Computed values

According to HSE06, a (10-10)-oriented Nb2V3Fe surface (P63/mmc) (12.9 Å film) has a theoretical energy band gap of 0.00 eV. At the TM level, a (11-20) slab of ScMoC2 (about 8 Å thick (on the ordered crystal's own axes), with Hf for the outermost Sc) shows a theoretical energy band gap of 0.00 eV.